| Formula | Symmetry | Functional | Result |
|---|---|---|---|
| LaMg5Sn2 | Immm | r2SCAN | La 5d partial density of states at the Fermi level per eV per La atom 1.15; La 4f partial density of states at the Fermi level per eV per La atom 0.095; Sn 5s partial density of states at the Fermi level per eV per Sn atom 0.043; Sn 5p partial density of states at the Fermi level per eV per Sn atom 0.12 |
| BiCuGe2O6 | C2/c | r2SCAN | splitting of the top two valence bands 0.00 eV |